Benchmark for cubic TiBr4

### Cohesive energy
| source | value | notes |
|---|---|---|
| r2SCAN meta-GGA | 3.37 eV/atom | calculated |
| r²SCAN+rVV10 | 3.5 eV/atom | calculated |
| measured | 3.13 eV per atom | heats of formation |